First-principles data

Task: estimate the r²SCAN + T-matrix and Boltzmann transport result for substitutional scandium in diamond cubic silicon (charge state -1, free-carrier scattering neglected) (remark: this method missed its lab check on dopants that give free carriers; its structure depends on the supercell's size).
Answer: threshold defect concentration (lowering the lattice thermal conductivity at 300 K by 10%) 2.5e+18 cm⁻³ and threshold defect concentration (lowering the lattice thermal conductivity at 300 K by 50%) 5.2e+19 cm⁻³

Task: estimate the DFT (PBEsol) result for an aluminum atom occupying a silicon lattice site in 3C-silicon carbide (charge state -1).
Answer: on-site force constant of Al (in any direction) 19.2 eV/Å²

Task: estimate the optB88-vdW//rev-vdW-DF2 result for the reaction NH2NH* → NH2* + NH* on Ru(10-15) (remark: not checked against measurements).
Answer: reaction energy (each species adsorbed separately) -1.92 eV

Q: What does ωB97M-V//ωB97X-D3(BJ) give for the gas-phase unimolecular decomposition of the CoO(OH) cation to Co(OH) + O⁺ (remark: not checked against measurements; a ground state's spin is unsure; spin-contaminated)?
A: The dissociation energy at 0 K is 7.45 eV.

Q: What does LAK on r²SCAN geometries give for a Zn atom (bonded to 4 O; to 5 O without the defect; 2.40 Å from the defect) at an O vacancy holding one H (charge +1; as H on metal; the missing O was bonded to 1 In, 1 Ga and 1 Zn; nearest metals Ga at 1.6 Å, In at 2.1 Å, Zn at 2.4 Å, Zn at 3.2 Å and Zn at 3.3 Å) in amorphous oxide with a metal composition of In:Ga:Zn = 1:1:2 (remark: such values missed their lab check; a learned potential made the glass)?
A: The quadrupole coupling C_Q of ⁶⁷Zn is 32.2 MHz.

Q: What does DFT (PBEsol) give for wurtzite GaN with Lu on 8.33% of the cation sites ((0001) film at -1% biaxial strain, one quasi-random Ga44Lu4N48 cell) (remark: not checked against measurements)?
A: The electromechanical coupling kt² is 1.8 %.

Task: estimate the r2SCAN meta-GGA result for Pd_Ti at the (0001) I2 stacking fault in titanium in P63/mmc, hexagonal (remark: this method probably overstates the magnetism).
Answer: distance from Pd to its nearest atom (on the site nearest the fault plane) 2.886 Å, distance from Pd to its nearest atom (far from the fault) 2.845 Å and relaxation volume (far from the fault) -4.1 Å³

Task: estimate the PBEsol at r²SCAN's lattice result for the fluorine–vacancy complex (F_{O}–V_{Si}) in α-quartz silica in P3221, trigonal (charge state -2, C1 symmetry).
Answer: bond length F-Si (at the defect) 1.575 Å

Q: What does r2SCAN meta-GGA give for amorphous gallium zinc oxide (1:2 Ga:Zn) with one O replaced by F (O site with d(O–Ga) = 1.82 Å and d(O–Zn) = 1.92, 1.99 Å in the defect-free cell) (remark: a learned potential made the glass; not checked against measurements; one site in one model; includes a lasting rearrangement of the glass)?
A: The transition level below conduction band (+1/-1) is -0.82 eV.

Task: estimate the PBE0-D3(BJ)//ωB97X-D3(BJ) result for gaseous Sb(SiH3)3 (name: tris(silyl)antimony) (remark: not checked against measurements).
Answer: vertical ionization energy 8.83 eV, adiabatic ionization energy 7.84 eV, adiabatic electron affinity 0.34 eV and anion vertical detachment energy 1.52 eV

Q: What does PBEsol at r²SCAN's lattice give for the carbon–sulfur complex (C_{O}–S_{O}) in monoclinic hafnium oxide (charge +2, at a 3-fold site of O, C1 symmetry, atom: the defect's C, with 1 O, 1 S and 2 Hf as neighbours) (remark: the structure may be metastable in r2SCAN)?
A: The single-atom (Einstein) wavenumber (stiffest axis, with all other atoms held) is 748 cm-1.

Task: estimate the RPBE//rev-vdW-DF2 result for the reaction Ir(EtCp)* → Ir(cyclo[C(CHCH3)CHCHCHCH])* + H* on Ir(111) (remark: this method puts whole depositions too far uphill).
Answer: reaction energy (each species adsorbed separately) 0.61 eV